First-principles data

GaP(110) (clean surface), reaction NH3(g) → NH2* + H* (dissociative adsorption; NH2 goes to the Ga atom and H to the P atom) at two bonded surface atoms (bare Ga and bare P), lateral cell size 1.25 nm² | r²SCAN+rVV10 (remark: charges from the smooth valence density) | transition-state Bader charge of the reacting phosphorus atom: -0.69 e | transition-state Bader charge of the reacting gallium atom: 1.06 e | transition-state Bader charge of the reacting nitrogen atom: -1.29 e | transition-state Bader charge of the reacting hydrogen atom: 0.12 e